First-principles data

Q: What does DFT-r2SCAN give for triclinic C3K5N6Tl [P1]?
A: The E_form is -0.47 eV per atom.

Task: estimate the DFT-r2SCAN result for triclinic Al2CoNb9O48Sc9Ta3 [P1].
Answer: E_form -3.23 eV per atom